Simulation summary

Mg3V2O8 in Cmce, Br substituting for O (site 1 of 3), 1 in 16 by PBE0 (remark: doubtful) -> calculated largest energy gap near the Fermi level 3.683 eV [experiment: undoped Mg3V2O8 (Cmce): optical gap = 3.85 eV (fundamental absorption boundary, optical absorption)]